| Crystal | Symmetry | System | Method | Remark | Result |
|---|---|---|---|---|---|
| PbZrO3 | Pbam | Na_Pb, on the 4h site with 8 O neighbours at a mean 2.73 Å | DD-RSH-CAM | this charge state isn't settled | minimum Na–O interatomic distance in charge state +3 2.47 Å; off-centre displacement of the Na atom at charge +3 0.17 Å; minimum Na–O interatomic distance in charge state -1 2.44 Å; off-centre displacement of the Na atom at charge -1 0.10 Å |
| AlN(0001), with NH2 on three in four of the top Al atoms and NH3 on the rest, then modified (NH2 replaced by Cl: 1.0 per nm²) | - | recoil ejection of Cl from the surface, kick along the outward normal to the Cl atom, which has 1 Cl-Al bond to the surface and lies 0.22 Å below the highest atom, 1.00 nm² cell at 0 K, one trajectory after a recoil of 6.736 eV | r2SCAN molecular dynamics | - | maximum restoring force F_max on Cl 1.22 eV/Å; outward normal displacement of Cl at peak force 0.44 Å; polar angle of the outgoing velocity as the Cl comes free 1 degrees; surface-parallel component of the Cl kinetic energy at escape 0.00 eV; kinetic energy Ek of the slab as the chlorine atom comes free of the surface 0.47 eV; maximum atomic displacement in the slab as the Cl atom clears the surface 0.50 Å |
| HfO2 | Pca21 | Ti on Hf's site next to Y on Hf's site, charge 0, spin 1/2, about C1 symmetry, nucleus: O with 3 Hf at 2.05 to 2.15 Å, 2.71 Å from the atom with the most spin | DD-PBE0 on HSE06 geometries | a lower, rearranged state exists; the electron may be partly the host's own | ¹⁷O Fermi contact term -5.43 MHz; ¹⁷O anisotropic hfi parameter (A∥ − a)/2 -6.19 MHz; electric quadrupole interaction constant eQV_zz/h of O-17 1.07 MHz; atomic spin population (Voronoi partitioning) 0.034 electrons |
| amorphous In-Zn oxide (In:Zn = 1:1) | - | O atom (neighbours In at 2.09 Å (which has 5 O), Zn at 2.11 Å (5 O), In at 2.12 Å (5 O), In at 2.19 Å (6 O)), defect-free, quenched sample 6, 1 eV broadening, energy scale calibrated to ZnO's measured peak | LAK with a full core hole on r2SCAN geometries | not checked against measurements; a learned potential made the glass | cross section at the 1st of 3 maxima in the O K-edge NEXAFS spectrum 1.08 Mb; O K-edge XAS peak cross-section (peak 2 of 3) 0.74 Mb; O K-edge XANES peak cross-section (peak 3 of 3) 0.62 Mb |
| h-BN | - | Be_B–Be_B pair, at the measured lattice, charge +1, spin 3/2, about C1 symmetry, nucleus: Be with 4 N at 1.62 to 1.95 Å, part of the defect, 1.62 Å from the atom with the most spin | HSE06 | - | ⁹Be hyperfine tensor principal value of least absolute size 3.61 MHz; ⁹Be hyperfine tensor principal value intermediate in absolute size 4.03 MHz; principal hyperfine value of Be-9, largest in magnitude 4.61 MHz |
| La–K co-substituted BaZrO3 perovskite, 1 La + 1 K on Ba sites in a 8-f.u. cell | - | lowest arrangement found, stress-free, space group P-4m2, pseudocubic axes a ≤ b ≤ c | PBEsol on r2SCAN+rVV10 geometries | not checked against measurements | a-axis Born effective charge averaged over the O atoms -2.91 e; mean Born charge of oxygen in the b direction -2.91 e; average Born effective charge of O along the c axis -2.93 e |
| vacancy on a Si site near the interface of pseudomorphic Ge on (001) Si | - | 4.8 Å into the Si from interface 1, at a site bonded to 4 Si | HSE06 | one site in one model; one charge is only metastable; this method missed its lab check; includes rebonding | defect level for the vertical transition from charge -1 to -2, measured from the germanium valence band edge 0.26 eV; lattice relaxation energy following the vertical -1 → -2 transition 0.37 eV; defect level for the vertical transition from charge -2 to -1, measured from the germanium valence band edge -0.27 eV; lattice relaxation energy following the vertical -2 → -1 transition 0.17 eV; mass-weighted displacement ΔQ between charge states -1 and -2 7.0 amu^½ Å |
| Al | Fm-3m | Br_i, most stable site, Br next to 4 Al, Br taken from HBr with release of H2 | PBEsol on rescaled r2SCAN geometries | not checked against measurements; the small cell strains the interstitial, raising its energy | solution energy E_sol excluding zero-point energy 4.44 eV; ZPE-corrected solution energy (ZPE from r2SCAN) 4.45 eV |
| α-cristobalite SiO2(101) with 4.9 single silanols per nm² | - | band of the O-H stretch of weakly hydrogen-bonded OH bonded to Si (the lower in wavenumber of 2 such; 3 modes per cell) at the reacting site before the step O-H* + Hf(OiPr)4 → O-Hf(OiPr)3* + iPrOH, 1.6 nm² cell | PBEsol | not checked against measurements | IR intensity per cell with the field normal to the surface 43 km/mol |
| cubic CdTe | - | Cr_Cd, net spin 3 μB at charge +1 and 4 μB at charge 0 | DD-r2SCAN | - | mass-weighted displacement ΔQ between charge states +1 and 0 4.61 amu^½ Å; maximum atomic displacement between charge states +1 and 0 0.17 Å |
| (2×1)-reconstructed Si(100) surface with one Si–OH and one Si–H per dimer, all Si–OH on the same side of the row | - | Si atom (bonded to 2 Cl, and to O of the surface) of intact adsorbed SiCl2, coverage 0.85 per nm² | r2SCAN on r2SCAN+rVV10 geometries | the surface is metastable, as it has a lower form; at best metastable, as a reacted form is lower | Bader effective charge of silicon in the ground state 1.55 e; Bader charge on Si in the core-hole state, including the charge of the hole 1.51 e; screening electrons gained by the adsorbate with the core hole (Bader count, which overstates charge transfer) 0.33 |
| bare (0001) surface of α-Al2O3 | - | ordered monolayer of the carboxylic acid C8H8O2 (R-COOH → RCOO* + H*, R = benzyl, H* on a surface anion), 3.41 molecules per nm², 2 per cell | r2SCAN+rVV10 on rev-vdW-DF2 geometries | not checked against measurements | reaction energy per molecule relative to the uncoated surface and gas-phase molecules (negative = favorable) -2.89 eV |
| Ge(100)-(2×1), with one Cl on each dimer atom | - | etch step (*Ge)GeCl3 + HF(g) → *GeH + GeCl3F(g) (HF breaking the last Ge-Ge back bond; once the site has reacted with 2 Cl2), 1.28 nm² cell | r2SCAN+rVV10 | includes the strain of a crowded layer; may include the relief of strain in an etched pit | outward surface dipole change per cell from before to after the step, with any gas-phase product removed 0.12 e Å |
| the reaction Ru(Me-amd)2(CO)2* → Ru(Me-amd)2(CO)* + CO* on Ru(10-15) precovered with 11.8 H per nm² | - | 1.69 nm² cell, Me-amd: N,N'-dimethylacetamidinate | harmonic transition-state theory on r2SCAN+rVV10//rev-vdW-DF2 | the same calculation in rev-vdW-DF2 missed its lab check on clean surfaces' barriers; an adsorbed state may be short-lived; DFT didn't follow the whole path; may be too fast, as any rise to the separated fragments isn't counted | log10 of the forward rate constant in s⁻¹ at 200 °C 7.3; log10 of the forward rate constant in s⁻¹ at 300 °C 8.3; log10 of the forward rate constant in s⁻¹ at 400 °C 9.0 |
| bilayer of boron phosphide on MoSSe (S-Mo-Se from the bottom) in AbA Cb stacking | - | sites lettered from the bottom, anions in capitals, strained to a common lattice | LDA | not checked against measurements | calculated band gap 0.58 eV |
| Cu(acac)2 adsorbed on Al/Cu-terminated θ-CuAl2(101) | - | acac: acetylacetonate | r2SCAN+rVV10//rev-vdW-DF2 | the same calculation in rev-vdW-DF2 missed its lab check on binding energies; some starts fell apart, so it may be short-lived | harmonic-oscillator adsorption free energy at 10 Pa, 200 °C -3.15 eV; harmonic-oscillator adsorption free energy at 10 Pa, 300 °C -2.85 eV; harmonic-oscillator adsorption free energy at 10 Pa, 400 °C -2.55 eV |